First-principles data

NaTi2Ta2N5 (103) (No. 12); DFT-r2SCAN; electron work function 2.3 eV